DFT results

Q: What does PET-OMat-S (machine-learned potential) give for Mo2RhCo (#47)?
A: The bulk modulus B_0 is 250 GPa.

Task: estimate the DFT-PBEsol result for a (11-20) slab of Ru4RhNi (#156) (slab thickness = 6.7 Å).
Answer: mean density of states in a window of roughly ±0.2 eV centred on E_F 1.456 states/eV per atom